Computed values

Crystal	Space group	Case	Theory	Remark	Result
Ta2Mo2Se5Te3	P3m1	-	mTASK	-	density of states within about 0.4 eV of the Fermi level 0.102 states/eV per atom; spin polarisation near the Fermi level -39.41 %; largest spin moment on one atom 0.692 μB
Rh3ZnGa2	No. 123	-	BEEF-vdW	-	density of states within about 0.4 eV of the Fermi level 0.260 states/eV per atom
Ti2Mg	No. 12	-	WC	doubtful: the average over energy may be far from the value at the Fermi level itself, and can even change the other way	density of states within about 0.4 eV of the Fermi level 0.757 states/eV per atom
Ti4SnGeAs2Te4	I-42m	at 3 GPa	r2SCAN+D3(BJ)	-	density of states within about 0.4 eV of the Fermi level 0.469 states/eV per atom
YZr3Al8	No. 160	-	optB88-vdW	-	density of states within about 0.4 eV of the Fermi level 0.419 states/eV per atom
Cr3PtN	No. 221	-	HISS	-	density of states within about 0.4 eV of the Fermi level 0.263 states/eV per atom; highest zone-centre vibration of the computed cell 756.1 cm⁻¹
ordered AlP0.25As0.75	No. 12	-	HSE06	-	density of states within about 0.4 eV of the Fermi level 0.262 states/eV per atom; shear modulus (Hill average) 48.83 GPa; Young's modulus (Hill average) 125.3 GPa; highest zone-centre vibration of the computed cell 319.2 cm⁻¹; Poisson's ratio (Hill average) 0.283; longitudinal speed of sound in a polycrystal 6.128 km/s
Cr2MoFe	R-3m	-	PBEsol+SOC	-	density of states within about 0.4 eV of the Fermi level 1.215 states/eV per atom; largest spin moment on one atom 1.819 μB; largest orbital moment on one atom, in size 0.050 μB
Au3LiZn2	No. 123	-	HISS	-	density of states within about 0.4 eV of the Fermi level 0.217 states/eV per atom
Y2IrAuC	P4/mmm	-	WC	-	density of states within about 0.4 eV of the Fermi level 0.372 states/eV per atom
TiCr3N4	No. 221	-	PBEsol	not the ground state	density of states within about 0.4 eV of the Fermi level 0.719 states/eV per atom; spin polarisation near the Fermi level 48.71 %; shear modulus (Hill average) 157.6 GPa; Young's modulus (Hill average) 395.8 GPa; highest zone-centre vibration of the computed cell 546.2 cm⁻¹; largest spin moment on one atom 2.016 μB
Mn2AgAl3	No. 123	-	LDA	-	density of states within about 0.4 eV of the Fermi level 0.579 states/eV per atom; spin polarisation near the Fermi level -36.10 %; largest spin moment on one atom 1.939 μB